HSE06 ΔSCF on r2SCAN+rVV10 geometries gives an O atom (in ClMoO2; bonded to Mo) of reacted MoO2Cl2 (split into ClMoO2 (on O and Y) and Cl (on Y)) on hydroxyl-terminated bixbyite Y2O3(111) with 3.1 bridging OH groups per square nanometer (coverage 0.52 per nm²) (remark: its lab check passed, but had no case like this; other products may be lower) an EB(O 1s) (adsorbate-free surface E_vac = 0, calibrated to one experimental line) of 534.77 eV and an O 1s CLS relative to the substrate component of 1.97 eV.
LAK on r2SCAN geometries gives an O atom (bonded to 1 In and 3 Ga at 1.90 to 2.26 Å) in amorphous In-Ga oxide (In:Ga = 1:5) (defect-free, quenched sample 7) (remark: such values missed their lab check; a learned potential made the glass; the sign means little, as η is near 1) a ¹⁷O quadrupolar coupling constant C_Q of -2.41 MHz.
r2SCAN predicts that an interstitial Cr atom in hafnium zirconate (HfZrO4) (space group P21) (an ordered alloy) (remark: a lower state may be missing) has an unpaired electron count at charge +5 of 1, an unpaired electron count at charge +4 of 2, an unpaired electron count at charge +3 of 3, an unpaired electron count at charge +2 of 2, an unpaired electron count at charge -1 of 1 and an unpaired electron count at charge -2 of 0.0.
rev-vdW-DF2//r2SCAN+rVV10 gives the etch reaction SnF4(s) + 2 NMe3(g) → SnF4(NMe3)2(g) of bulk SnF4 (space group I4/mmm) (remark: only r2SCAN+rVV10 has a lab check's verdict) a net reaction energy per atom removed of -1.17 eV.
RPBE//rev-vdW-DF2 predicts that SiHCl2 adsorbed on Si-terminated IrSi(011) (axes b < a < c) precovered with 2.5 CH2CHCH2 per nm² (1.57 nm² cell) (remark: the same calculation in rev-vdW-DF2 missed its lab check on clean surfaces) has a formation energy taking HCl(g), SiH4(g) and H2(g) as reference states of -1.34 eV.
r2SCAN ΔSCF on r2SCAN+rVV10 geometries gives a surface O atom (bonded to 2 Hf, and to Mo of the adsorbate; 0.1 Å below the adsorbate-free surface's top heavy atom) beside intact adsorbed MoF6 on hydroxylated monoclinic HfO2(001), with 7.6 bridging OH per nm² (coverage 0.95 per nm²) (remark: its lab check passed, but had no case like this; at best metastable, as a reacted form is lower) an EB(O 1s) (adsorbate-free surface E_vac = 0, calibrated to one experimental line) of 536.30 eV, an O 1s CLS relative to the substrate component of 1.00 eV, a ΔBE_initial(O 1s) vs. substrate peak of 1.05 eV and an O 1s final-state shift vs. the substrate line of -0.05 eV.
PBE0-D3(BJ) on r2SCAN+rVV10 geometries gives the reaction Ca-O + H2 → Ca-H + H-O of one molecule with one Ca-O bond in CaMgSi2O6 with an amorphous structure (at the bond with the lowest transition state found) (remark: barely checked against measurements; a learned potential made the glass; probably about 0.2 eV too low, to judge by coupled cluster on molecules; the search is unsure in glasses with a metal; the attacked bond doesn't fully break) an ETS − E(lowest state of the molecule beside the bond) of 0.83 eV.
PBEsol on HSE06 geometries predicts that Al on Zr's site next to Ge on Zr's site in monoclinic ZrO2 (space group P21/c) (charge 0, spin 1/2, about C1 symmetry, nucleus: O with 4 Zr at 2.13 to 2.29 Å, 2.83 Å from the atom with the most spin) (remark: a lower, rearranged state exists) has a ¹⁷O A_iso of -2.01 MHz, an anisotropic ¹⁷O hyperfine coupling constant b (A∥ = a + 2b) of -3.13 MHz, a nuclear quadrupole coupling constant of ¹⁷O of 0.61 MHz and a Voronoi atomic spin population ρ of 0.017 electrons.
r2SCAN gives self-trapped holes (a peroxide at charge +2) in amorphous Ga-Zn oxide (Ga:Zn = 5:1) (charge +2, as a peroxide ion, with O bonded to Ga at 1.90 Å, Ga at 2.02 Å, and O bonded to Ga at 1.90 Å, Zn at 2.26 Å, Ga at 2.28 Å) (remark: a learned potential made the glass; the holes would rather be in the valence band) an O–O bond distance of 1.465 Å, a highest harmonic vibrational frequency of the defect atoms (host fixed) of 895 cm^-1 and an average Bader charge of those O atoms of -0.71 e.
LAK on r2SCAN geometries gives an In atom (bonded to 6 O at 2.09 to 2.50 Å) in amorphous In-Ga-Zn oxide (In:Ga:Zn = 3:1:1) (defect-free, quenched sample 8) (remark: such values missed their lab check, which had only other elements; a learned potential made the glass) a C_Q (e²qQ/h) of ¹¹⁵In of -238 MHz.
r2SCAN gives substitutional Cr on the La site in hexagonal lanthanum(III) oxide (net spin 1 μB at charge +4 and 0 μB at charge +3) (remark: one charge would lose its carrier to a band) a generalised configuration coordinate offset ΔQ between the +4 and +3 charge states of 2.79 amu^½ Å and a ΔR_max between charge states +4 and +3 of 0.16 Å.
harmonic transition-state theory on rev-vdW-DF2 gives CH3NH* → CH3N* + H*, Al/Cu-terminated θ-CuAl2(101) (remark: this method missed its lab check on barriers) a log10(k1/s⁻¹), forward step, T = 200 °C of 1.1, a log10(k1/s⁻¹), forward step, T = 300 °C of 3.3, a log10(k1/s⁻¹), forward step, T = 400 °C of 4.8 and a log10 of the reverse rate constant in s⁻¹ at 300 °C, per site at unit coverages of 2.5.
r2SCAN+rVV10 predicts that the reaction CoCp(CO)2 → Co(C5H5)(CO)* + CO* (dissociative adsorption) on clean Cu(110) (1.08 nm² cell) (remark: a structure isn't fully relaxed) has a transition-state interatomic distance of the Co–C bond broken in the reaction of 2.26 Å and a lower bound on the imaginary frequency of the transition state of 180 cm^-1.
r2SCAN on r2SCAN+rVV10 geometries predicts that a free-standing (0001) film of 6 cation layers cut from hexagonal (P-3m1) La2O3 (indexed on a 3.9 × 3.9 × 6.1 Å cell, 2×2 cell, bare, doped with 1 Lu for La per 53 Å² cell, dopants in the second cation layer) (remark: the same calculation in r2SCAN+rVV10 missed its lab check) has a Lu segregation energy relative to the film centre, negative when favourable of -0.150 eV per Lu.
r2SCAN+rVV10 gives a zero-bias MIM junction of FE HfO2(001) (Pca2_1) with Mo(110) on both sides (8 cation planes thick, bcc Mo strained to fit the film, abrupt single-domain model, polarization counted from cubic fluorite, with 1/2 O added and 1/2 H added for each outermost cation at its top interface, polarized away from the top interface) (remark: not checked against measurements) a through-thickness electric field in the film (positive along P, negative against it) of 2.3 MV/cm.
ωB97M-V/C-PCM//B3LYP-D4 predicts that the aqueous cleavage of the Ga-O bond of Ga(OH)2(H2O)-OZn(OH)(H2O)2 (a cluster model of an oxide of In, Ga, Zn or Sn, such as IGZO or ITO) by water (3 further explicit waters, in pure water, hydrolysis) (remark: this method missed its lab check; includes the metal's uptake of water; the metal may hold too few waters; forms with a further bridge, which can be much lower, were left out) has an activation free energy ΔG‡ for breaking the Ga-O bond at 25 °C (referenced to infinitely separated reactants) of 23.0 kJ mol⁻¹.
PBEsol predicts that interstitial H at the (11-21) twin boundary in WC-type TaN (one solute atom per 0.66 nm²) (remark: not checked against measurements) has a Rice-Wang change in work of separation per solute atom, solute left in its as-cleaved position (negative if embrittling) of -1.61 eV.
HSE06 (partly with r2SCAN force constants) + T-matrix predicts that an interstitial Cu atom in wurtzite gallium mononitride (space group P63mc) (charge +1) (remark: not checked against measurements; the defect's scattering is probably a little low; a charged defect's resonance can depend on the cell's size) has a lowest phonon scattering resonance frequency (sharp or broad) from phase-shift analysis of 2.9 THz.
r2SCAN with semicore states gives an O atom (bonded to 2 In and 2 Ga at 1.87 to 2.45 Å) in In-Ga-O in the amorphous phase (In:Ga at. ratio 3:1) (defect-free, quenched sample 6) (remark: such values missed their lab check; a learned potential made the glass) a ¹⁷O quadrupolar coupling constant C_Q of 2.95 MHz.
r2SCAN molecular dynamics predicts that a lattice As atom given an initial recoil energy in GaInAs2 (CuAu-ordered zinc blende structure, bonded to 2 Ga and 2 In, 144-atom cell at 0 K, kicked along [0.53 -1 -0.79], 57° from pointing at a bonded neighbour, on a line that passes 1.5 Å from the In atom 4.7 Å ahead, one trajectory after a recoil of 11.9 eV) has a recoil atom kinetic energy after 675.87 fs of 0.13 eV.
harmonic transition-state theory on rev-vdW-DF2 gives MoOCl3* → MoOCl2* + Cl* on Mo(110) precovered with 10.7 O/nm² (1.12 nm² cell) (remark: this method missed its lab check on clean surfaces' barriers; the layer has a lower arrangement that the search missed; the layer rearranges into a higher form than its reference, and a lower one may exist; may be too fast, as any rise to the separated fragments isn't counted) a log10 of the reactive uptake coefficient at 300 °C, excluding site blocking by the layer of 0.0.
r2SCAN+rVV10 gives Y,W-codoped polar orthorhombic Hf0.5Zr0.5O2 (Pca2₁) with 12.5% Y and 6.25% W on the cation sites (stress-free, one quasi-random Hf13Zr13Y4W2O64 cell, uniform polarization reversal with the polar and spacer layers swapping roles) (remark: this method missed its lab check; real films switch at far lower fields) an intrinsic coercive field for forward switching, from the steepest slope of the energy path of 11.7 MV/cm and an intrinsic coercive field from the maximum slope of the switching path, backward of 6.7 MV/cm.
PBEsol gives random substitution of titanium by tungsten in titanium disilicide (TiSi2) (space group Fddd) (6.2 per 100 lattice sites, or 19% of the Ti sites) a minimum interatomic distance r_min for W-W pairs of 3.17 Å, a closest W···Ti contact of 3.14 Å, a closest W···Si contact of 2.53 Å, a minimum interatomic distance r_min for Ti-Ti pairs of 3.14 Å, a closest Ti···Si contact of 2.51 Å and a minimum interatomic distance r_min for Si-Si pairs of 2.48 Å.
r2SCAN+rVV10 with HSE06 band edges predicts that La on Pb's site in galena (PbS) (space group Fm-3m) (remark: a further charge may be stable; this method missed its lab check) has a highest thermodynamically stable charge state of 1 e and a lower limit of the stable charge states of 0.00 e.
RPBE on r2SCAN+rVV10 geometries gives a zero-bias junction of FE Hf0.5Zr0.5O2(001) (Pca2_1) with N-terminated TiN(111) on both sides (8 cation planes thick, ordered alloy, rock-salt TiN strained to fit the film, abrupt single-domain model, polarization counted from cubic fluorite, with 1/2 H added for each outermost cation at its top interface, polarized toward the top interface) (remark: not checked against measurements; an electrode reconstructed; an electrode reconstructed in the reference capacitor) a top-interface n-type SBH change from its stoichiometric value of -0.29 eV.
ωB97M-V/SMD//B3LYP-D4 predicts that the aqueous cleavage of the Si-N bond of Si(OSiH3)2(NH2)-NHSiH3 (a cluster model of silicon oxynitride) by H3PO4 with H3O⁺ (3 further explicit waters, etchant at 1 mol/L, its parts already together, associative path) (remark: this method missed its lab check; the change with temperature is unreliable; probably overstates the barrier, as another protonated group would leave first; ωB97M-V's Si-N barriers are far below those from measured etch rates) has an overall free-energy barrier ΔG‡ (80 °C, largest climb from the reactants or any earlier minimum) of 18.4 kJ mol⁻¹, a per-bond log10 TST rate (rate in s⁻¹) for 1 M preassociated etchant at T = 80 °C of 10.2, an overall free-energy barrier ΔG‡ (160 °C, largest climb from the reactants or any earlier minimum) of 26.5 kJ mol⁻¹ and a per-bond log10 TST rate (rate in s⁻¹) for 1 M preassociated etchant at T = 160 °C of 9.8.
r2SCAN gives an O atom (neighbours Ga at 1.89 Å (which has 5 O), Ga at 1.97 Å (5 O), Zn at 2.03 Å (4 O), In at 2.29 Å (5 O); 3.65 Å from the defect) at interstitial H (charge -1; as H on metal; nearest metals Ga at 1.8 Å, In at 1.9 Å, Ga at 2.2 Å, Ga at 3.2 Å and Ga at 3.3 Å) in In-Ga-Zn oxide (amorphous, 1:4:1 metal atomic ratio) (remark: not checked against measurements; a learned potential made the glass; usually not the lowest form at this charge; includes a lasting rearrangement of the glass; without the cell's charged background, about 0.2 eV higher per unit of positive charge; with the core hole its sign may differ) an O 1s binding energy shift in the initial-state approximation, relative to the O mean in the pristine film of -0.61 eV and an initial-state O 1s core-level binding energy shift relative to the same atom in the defect-free structure of -0.56 eV.
r2SCAN with HSE06 band edges predicts that substitutional Pt on the Ga site in Al3GaP4 (space group P-43m) (an ordered alloy, in the growth that favours it most, with chemical potentials relative to the elements of -1.29 eV for Pt and -0.5 eV for Ga) (remark: not checked against measurements) has a defect formation energy of the +2 charge state for EF at the valence band edge of 2.08 eV, a defect formation energy of the +1 charge state for EF at the valence band edge of 2.24 eV, a defect formation energy of the 0 charge state for EF at the valence band edge of 2.89 eV, a defect formation energy of the -1 charge state for EF at the valence band edge of 4.26 eV, a defect formation energy of the -2 charge state for EF at the valence band edge of 6.17 eV and a defect formation energy E^f for a mid-gap Fermi level of 2.89 eV.
r2SCAN gives substitutional As on the Si site neighboring substitutional S on the O site in alpha-quartz silicon(IV) oxide (in its lowest form at each charge) (remark: not checked against measurements) a relaxation volume in charge state +1 with the Fermi level at the valence band maximum of 15.8 Å^3, a relaxation volume in charge state +1 with the Fermi level at the conduction band minimum of 30.7 Å^3, a strain derivative of the defect formation energy, dE_f/dε, for biaxial tension in the (001) plane, q = +1, EF at the VBM of -59 meV/%, a strain sensitivity of the defect formation energy under [100] uniaxial tensile stress, signed minimum over orientations (q = +1, Fermi level at VBM) of -53 meV/% and a formation energy change per unit tensile strain under [100] uniaxial stress, highest value over orientations, q = +1, EF at the valence band maximum of -1 meV/%.
optB88-vdW//rev-vdW-DF2 predicts that the reaction Ni(CH2CHCH2)Cp(g) + 3 CH3CH2OH(g) → Ni(s) + 8/3 CH3CHCH2(g) + 3 CH3CHO(g) (remark: this method missed its lab check, putting depositions too far uphill) has a ΔE_rxn (electronic) of 0.19 eV, a Gibbs reaction energy at 200 °C, all gases at 1 bar each of -1.67 eV, a Gibbs reaction energy at 300 °C, all gases at 1 bar each of -2.00 eV and a Gibbs reaction energy at 400 °C, all gases at 1 bar each of -2.33 eV.
PBE0-D3(BJ)/SMD//B3LYP-D4 gives the aqueous cleavage of the Si-O bond of Si(OSiH3)2(OH)-OH (a cluster model of SiO2) by H2PO4⁻ (3 further explicit waters, etchant at 1 mol/L, an alternative to the lowest path found, associative path) (remark: this method missed its lab check) an overall free-energy barrier ΔG‡ (25 °C, largest climb from the reactants or any earlier minimum) of 50.0 kJ mol⁻¹.
PBEsol gives rutile-phase TiO2 containing 1 In and 1 Sb in place of Ti atoms per 16 formula units (lowest arrangement found, stress-free, space group Cm, the ideal rutile cell's axes a ≤ b) (remark: not checked against measurements; the rutile cell can't hold a distortion that may lower it; functionals disagree on whether it's polar; the cell is polar, so this may be a frozen ferroelectric's response; undoped rutile TiO2 comes out much too soft; includes local shifts around the defects) a P_ion (formal charges) of 11.9 μC/cm².